First-principles data

reaction Al(Me-amd)I2* → Al(Me-amd)I* + I* on Al-terminated θ-CuAl2(001), Me-amd: N,N'-dimethylacetamidinate by rev-vdW-DF2 (remark: this method missed its lab check) => barrier height from the adsorbed reactant to the transition state 0.11 eV, apparent activation energy relative to the gas-phase reactant -1.99 eV
the reaction CHC* → C2* + H* on Ir(111) by RPBE//rev-vdW-DF2 => barrier height from the adsorbed reactant to the transition state 1.52 eV
CH3O* dissociation to HCHO* + H* over the hexagonal MoSi2(10-11) surface with Si termination by optB88-vdW//rev-vdW-DF2 (remark: the same calculation in rev-vdW-DF2 missed its lab check; the surface itself rearranges) => barrier height from the adsorbed reactant to the transition state 1.63 eV
surface reaction CH3C(ads) → CH3(ads) + C(ads) on Mo/N-terminated β-Mo2N(001) by RPBE//rev-vdW-DF2 => barrier height from the adsorbed reactant to the transition state 0.77 eV
the reaction MoO2Cl2* → MoOCl2* + O* on Mo(110) precovered with 23.2 B per nm², 1.12 nm² cell by rev-vdW-DF2 (remark: this method missed its lab check on clean surfaces' barriers) => barrier height from the adsorbed reactant to the transition state 0.46 eV, apparent activation energy relative to the gas-phase reactant -1.38 eV, change in transition-state energy from the clean surface, with both energies relative to the gas 3.32 eV
decomposition of adsorbed WO(C2H5)Cl3 to adsorbed WOCl3 and adsorbed C2H5 on the W(110) surface by rev-vdW-DF2 (remark: this method missed its lab check; a lower path, on which other bonds change too, may exist; only an estimate, as no saddle converged) => barrier height from the adsorbed reactant to the transition state 1.02 eV
Ta(NH3)Cl* dissociation to Ta(NH3)* + Cl* over ε-TaN(10-11) with N termination by optB88-vdW//rev-vdW-DF2 (remark: the same calculation in rev-vdW-DF2 missed its lab check) => barrier height from the adsorbed reactant to the transition state 0.60 eV
AlH(CH3)2F(a) → AlH(CH3)F(a) + CH3(a) at the Al-terminated Al3Ti(110) surface by rev-vdW-DF2 (remark: this method missed its lab check) => barrier height from the adsorbed reactant to the transition state 0.22 eV
decomposition of adsorbed CH3NC(CH3)NCH to adsorbed CH3CNCH3 and adsorbed HCN on the Ru(10-11) surface by rev-vdW-DF2 (remark: this method missed its lab check) => barrier height from the adsorbed reactant to the transition state 0.59 eV
SiBrCl* → SiBr* + Cl* on the Si-terminated TaSi2(10-12) surface by rev-vdW-DF2 (remark: this method missed its lab check; the saddle is mainly another motion than the bond's breaking) => barrier height from the adsorbed reactant to the transition state 0.28 eV
SiHI3* → SiHI2* + I* on the Si-terminated NiSi2(111) surface by RPBE//rev-vdW-DF2 (remark: the saddle is mainly another motion than the bond's breaking; the reactant is unbound in this method, so this means little) => barrier height from the adsorbed reactant to the transition state 0.43 eV
dissociation of CH3NH2* into CH2NH2* and H* on the Si-terminated HfSi(210) surface (lattice parameters b < c < a) by rev-vdW-DF2 (remark: this method missed its lab check) => barrier height from the adsorbed reactant to the transition state 1.29 eV, apparent activation energy relative to the gas-phase reactant -0.20 eV
the reaction chd* → cyclo[CH2CHCHCHCHCH]* + H* on Rh(211), chd: 1,3-cyclohexadiene by rev-vdW-DF2 (remark: this method missed its lab check) => barrier height from the adsorbed reactant to the transition state 0.42 eV, apparent activation energy relative to the gas-phase reactant -2.52 eV
splitting of Al(CH3)Cl2* into AlCl2* and CH3* on Al-terminated γ-TiAl(110) by r2SCAN+rVV10//rev-vdW-DF2 (remark: the same calculation in rev-vdW-DF2 missed its lab check; the slab's lower magnetic state isn't used; the top lies below the separated reactants or products) => barrier height from the adsorbed reactant to the transition state 0.38 eV, apparent activation energy relative to the gas-phase reactant -1.48 eV
the reaction HiPr-amd* → iPr-amd* + H* on Co/Si-terminated CoSi(100), HiPr-amd: N,N'-diisopropylacetamidine, iPr-amd: N,N'-diisopropylacetamidinate by RPBE//rev-vdW-DF2 (remark: the reactant is unbound in this method, so this means little) => barrier height from the adsorbed reactant to the transition state 0.41 eV
reaction cyclo[CH2CH2CHCHCH]* → CpH* + H* on Ni/Si-terminated NiSi(010) (axes b < a < c) by rev-vdW-DF2 (remark: this method missed its lab check) => barrier height from the adsorbed reactant to the transition state 0.35 eV